First-principles data

According to scalar-relativistic r2SCAN, a two-atom system of uncharged Au and Pb in free space (for the lowest state found, signed by the polarity of the lead end) has a dipole at 0.45 Å internuclear separation of -0.38 D, a dipole at 0.5 Å internuclear separation of 0.77 D, a dipole at 0.6 Å internuclear separation of 1.43 D, a dipole at 0.7 Å internuclear separation of 1.54 D, a dipole at 0.8 Å internuclear separation of 1.62 D and a dipole at 0.9 Å internuclear separation of 1.62 D.

According to r²SCAN, an O atom (bonded to 2 Ga and 1 Zn; 3.18 Å from the defect) at an O vacancy (charge 0; the missing O was bonded to 2 Ga and 1 Zn; nearest metals Zn at 1.6 Å, Ga at 1.6 Å, Ga at 2.7 Å, Zn at 3.7 Å and Ga at 3.7 Å) in amorphous Ga-Zn oxide (Ga:Zn = 1:1) (remark: not checked against measurements; a learned potential made the glass; with the core hole its sign may differ) has an initial-state O 1s core-level binding energy shift relative to the O average in the defect-free film of 0.45 eV and an initial-state O 1s core-level binding energy shift relative to the same atom in the defect-free structure of 0.07 eV.

At the LAK on r2SCAN geometries level, an O atom (bonded to 2 Ga and 1 Zn at 1.83 to 1.99 Å) in melt-quenched amorphous InGaZnO<sub>4</sub> (quench rate 3 K/ps) (quenched, defect-free, sample ID 3) (remark: such values missed their lab check; a learned potential made the glass) shows an oxygen-17 quadrupolar coupling C_Q of 3.54 MHz.

At the ωB97M-V/SMD//B3LYP-D4 level, the aqueous reaction CH3C(O)OOH + Si(OH)(AsH2)(SiH3)2 → CH3COOH + Si(OH)(AsH2)(SiH3)(OSiH3) (undissociated molecules at 1 mol/L in pure water, no explicit solvent) (remark: checked against only a few measurements) shows a Gibbs free energy of reaction at 25 °C of -526.2 kJ mol⁻¹ and an electronic reaction energy of -534.9 kJ mol⁻¹.